Simulation summary

r2SCAN+rVV10 run on Sc2TeSe2 in Immm, #71 finished: band centre from the valence band top (filled shells, Se 4p) = -2.79 eV
r2SCAN+U+rVV10 run on TlNiAsBr6 in P312, #149 finished: band centre from the valence band top (filled shells, As 4s) = -9.63 eV, electrons per atom (filled shells, As 4p) = 2.4, electrons per atom (filled shells, Br 4p) = 5.3, band centre from the valence band top (filled shells, Br 4p) = -2.15 eV
r2SCAN+rVV10 run on Ga2Te2S in Imm2, #44 finished: band centre from the valence band top (filled shells, Te 5p) = -2.37 eV, electrons per atom (filled shells, S 3p) = 4.6, band centre from the valence band top (filled shells, S 3p) = -2.24 eV
r2SCAN+rVV10 run on GaIrSe3 in P2_1/m, #11 finished: band centre from the valence band top (filled shells, Se 4p) = -3.46 eV
r²SCAN run on roterbärite (BiCuPdSe3) finished: band centre from the valence band top (filled shells, Pd 4d) = -2.96 eV, electrons per atom (filled shells, Se 4p) = 4.5, band centre from the valence band top (filled shells, Se 4p) = -3.27 eV
r2SCAN+rVV10 run on Ba2HfSe3S in Immm, #71 finished: band centre from the valence band top (filled shells, S 3p) = -2.57 eV
r2SCAN+rVV10 run on K2NaBiSb2 in Ibam, #72 finished: band centre from the valence band top (filled shells, Sb 5s) = -8.74 eV, electrons per atom (filled shells, Sb 5p) = 4.1, band centre from the valence band top (filled shells, Sb 5p) = -1.84 eV
r2SCAN+rVV10 run on TiSiTe3 in R-3 finished: band centre from the valence band top (filled shells, Te 5p) = -2.77 eV